transition-state theory with Eckart tunneling on PW6B95-D3(BJ)//ωB97X-D3(BJ) gives the gas-phase ligand exchange ScBr3 + SiCl(CH3)3 → ScBr2Cl + SiBr(CH3)3 (remark: not checked against measurements; overstated, as the saddle lies below the reactants) a log10 k_HPL at 100 °C (k in cm³/molecule/s) of -14.2, a log10 k_HPL at 200 °C (k in cm³/molecule/s) of -14.4, a log10 k_HPL at 300 °C (k in cm³/molecule/s) of -14.5 and a log10 k_HPL at 400 °C (k in cm³/molecule/s) of -14.6.
transition-state theory with Eckart tunneling on ωB97M-V//ωB97X-D3(BJ) gives vapor-phase GeH2 insertion into a bond of SiH2Cl2 producing GeH2ClSiH2Cl (remark: this method missed its lab check on rates; may be far slower at low pressure) a log10 k_HPL at 100 °C (k in cm³/molecule/s) of -15.6, a log10 k_HPL at 200 °C (k in cm³/molecule/s) of -15.2, a log10 k_HPL at 300 °C (k in cm³/molecule/s) of -14.9 and a log10 k_HPL at 400 °C (k in cm³/molecule/s) of -14.6.
transition-state theory with Eckart tunneling on PBE0-D3(BJ)//ωB97X-D3(BJ) predicts that the gas-phase abstraction Ni(EtCp)2 + F → Ni(cyclo[C(CHCH3)CHCHCHCH])(EtCp) + HF (remark: not checked against measurements; in ωB97M-V at 300 °C it's limited by collisions, so only an upper bound; overstated, as the saddle lies below the reactants) has a log10 k_HPL at 100 °C (k in cm³/molecule/s) of -9.3, a log10 k_HPL at 200 °C (k in cm³/molecule/s) of -9.2, a log10 k_HPL at 300 °C (k in cm³/molecule/s) of -9.2 and a log10 k_HPL at 400 °C (k in cm³/molecule/s) of -9.2.
transition-state theory with Eckart tunneling on PBE0-D3(BJ)//ωB97X-D3(BJ) predicts that the vapor-phase conversion of IrH(PF3)3 into IrH(C2H5)I(PF3)3 via CH3CH2I oxidative addition (remark: the same calculation in ωB97M-V missed its lab check on rates; may be far slower at low pressure; backside and radical paths weren't searched) has a log10 k_HPL at 100 °C (k in cm³/molecule/s) of -24.9, a log10 k_HPL at 200 °C (k in cm³/molecule/s) of -23.1, a log10 k_HPL at 300 °C (k in cm³/molecule/s) of -21.9 and a log10 k_HPL at 400 °C (k in cm³/molecule/s) of -21.1.
transition-state theory with Eckart tunneling on PBE0-D3(BJ)//ωB97X-D3(BJ) gives the ligand-exchange pathway from MoO2Br2 + GeH4 to MoH(O)2Br + GeH3Br in the gas phase (remark: not checked against measurements) a log10 k_HPL at 100 °C (k in cm³/molecule/s) of -29.4, a log10 k_HPL at 200 °C (k in cm³/molecule/s) of -26.0, a log10 k_HPL at 300 °C (k in cm³/molecule/s) of -23.7 and a log10 k_HPL at 400 °C (k in cm³/molecule/s) of -22.1.
transition-state theory with Eckart tunneling on PBE0-D3(BJ)//ωB97X-D3(BJ) gives the gas-phase conversion of NbCl3I2 to NbCl2I3 via protonolysis by HI with release of HCl (remark: the same calculation in ωB97M-V missed its lab check on rates) a log10 k_HPL at 100 °C (k in cm³/molecule/s) of -16.2, a log10 k_HPL at 200 °C (k in cm³/molecule/s) of -15.7, a log10 k_HPL at 300 °C (k in cm³/molecule/s) of -15.4 and a log10 k_HPL at 400 °C (k in cm³/molecule/s) of -15.1.
transition-state theory with Eckart tunneling on r2SCAN-D4//ωB97X-D3(BJ) gives the gas-phase reaction between Ti(CH3)Cl3 and OH yielding Ti(CH2)Cl3 and H2O by abstraction (remark: not checked against measurements) a log10 k_HPL at 100 °C (k in cm³/molecule/s) of -9.6, a log10 k_HPL at 200 °C (k in cm³/molecule/s) of -10.0, a log10 k_HPL at 300 °C (k in cm³/molecule/s) of -10.3 and a log10 k_HPL at 400 °C (k in cm³/molecule/s) of -10.6.
transition-state theory with Eckart tunneling on PW6B95-D3(BJ)//ωB97X-D3(BJ) gives the gas-phase protolysis Rh(CH2CHCHCH2)Cp + HI → Rh(CH2CHCHCH2)I + CpH (remark: the same calculation in ωB97M-V missed its lab check on rates) a log10 k_HPL at 100 °C (k in cm³/molecule/s) of -23.1, a log10 k_HPL at 200 °C (k in cm³/molecule/s) of -21.2, a log10 k_HPL at 300 °C (k in cm³/molecule/s) of -19.9 and a log10 k_HPL at 400 °C (k in cm³/molecule/s) of -19.0.
transition-state theory with Eckart tunneling on PBE0-D3(BJ)//ωB97X-D3(BJ) gives the ligand-exchange pathway from SiBr4 + SiCl4 to SiBr3Cl + SiBrCl3 in the gas phase (remark: not checked against measurements) a log10 k_HPL at 100 °C (k in cm³/molecule/s) of -42.7, a log10 k_HPL at 200 °C (k in cm³/molecule/s) of -36.8, a log10 k_HPL at 300 °C (k in cm³/molecule/s) of -32.9 and a log10 k_HPL at 400 °C (k in cm³/molecule/s) of -30.1.
transition-state theory with Eckart tunneling on r2SCAN-D4//ωB97X-D3(BJ) gives the vapor-phase conversion of IrCl(CO)3 into IrH(CH3O)Cl(CO)3 via CH3OH oxidative addition (remark: the same calculation in ωB97M-V missed its lab check on rates; may be far slower at low pressure) a log10 k_HPL at 100 °C (k in cm³/molecule/s) of -34.6, a log10 k_HPL at 200 °C (k in cm³/molecule/s) of -30.3, a log10 k_HPL at 300 °C (k in cm³/molecule/s) of -27.5 and a log10 k_HPL at 400 °C (k in cm³/molecule/s) of -25.4.
transition-state theory with Eckart tunneling on PBE0-D3(BJ)//ωB97X-D3(BJ) predicts that the gas-phase ligand exchange MoCp2Cl2 + BH3 → MoHCp2Cl + BH2Cl (remark: not checked against measurements) has a log10 k_HPL at 100 °C (k in cm³/molecule/s) of -18.8, a log10 k_HPL at 200 °C (k in cm³/molecule/s) of -17.7, a log10 k_HPL at 300 °C (k in cm³/molecule/s) of -17.0 and a log10 k_HPL at 400 °C (k in cm³/molecule/s) of -16.5.
transition-state theory with Eckart tunneling on ωB97M-V//ωB97X-D3(BJ) predicts that the vapor-phase conversion of Pt(CH3)2(CO)2 into PtH(CH3)2I(CO)2 via HI oxidative addition (remark: this method missed its lab check on rates; may be far slower at low pressure) has a log10 k_HPL at 100 °C (k in cm³/molecule/s) of -25.2, a log10 k_HPL at 200 °C (k in cm³/molecule/s) of -22.7, a log10 k_HPL at 300 °C (k in cm³/molecule/s) of -21.1 and a log10 k_HPL at 400 °C (k in cm³/molecule/s) of -19.9.
transition-state theory with Eckart tunneling on ωB97M-V//ωB97X-D3(BJ) predicts that the ligand-exchange pathway from GeH4 + SiCl4 to GeH3Cl + SiHCl3 in the gas phase (remark: not checked against measurements) has a log10 k_HPL at 100 °C (k in cm³/molecule/s) of -41.4, a log10 k_HPL at 200 °C (k in cm³/molecule/s) of -35.4, a log10 k_HPL at 300 °C (k in cm³/molecule/s) of -31.4 and a log10 k_HPL at 400 °C (k in cm³/molecule/s) of -28.6.
transition-state theory with Eckart tunneling on PW6B95-D3(BJ)//ωB97X-D3(BJ) predicts that the vapor-phase conversion of RhH(CO)3 into RhH2(SH)(CO)3 via H2S oxidative addition (remark: the same calculation in ωB97M-V missed its lab check on rates; may be far slower at low pressure) has a log10 k_HPL at 100 °C (k in cm³/molecule/s) of -20.0, a log10 k_HPL at 200 °C (k in cm³/molecule/s) of -18.6, a log10 k_HPL at 300 °C (k in cm³/molecule/s) of -17.7 and a log10 k_HPL at 400 °C (k in cm³/molecule/s) of -17.0.
transition-state theory with Eckart tunneling on PW6B95-D3(BJ)//ωB97X-D3(BJ) predicts that the protonolysis reaction NbI5 + HN(CH3)2 → Nb(N(CH3)2)I4 + HI in the gas phase (remark: the same calculation in ωB97M-V missed its lab check on rates; one step's saddle wasn't found in DFT) has a log10 k_HPL at 100 °C (k in cm³/molecule/s) of -17.7, a log10 k_HPL at 200 °C (k in cm³/molecule/s) of -17.0, a log10 k_HPL at 300 °C (k in cm³/molecule/s) of -16.6 and a log10 k_HPL at 400 °C (k in cm³/molecule/s) of -16.2.
transition-state theory with Eckart tunneling on PW6B95-D3(BJ)//ωB97X-D3(BJ) gives the gas-phase reaction Al(CH3)3 + Si(OH)3(Si(OH)3) → Al(Si(OH)3)(CH3)2 + Si(OH)3(CH3) (second reactant: a molecular model of an oxygen vacancy, which is an Si-Si bond; surface modeled: silica) (remark: not checked against measurements; the pair has a much lower bound form, so the molecule may stay on the site instead; another of the model's groups binds in the highest saddle, which may lie too low) a log10 k_HPL at 100 °C (k in cm³/molecule/s) of -20.5, a log10 k_HPL at 200 °C (k in cm³/molecule/s) of -19.8, a log10 k_HPL at 300 °C (k in cm³/molecule/s) of -19.3 and a log10 k_HPL at 400 °C (k in cm³/molecule/s) of -18.9.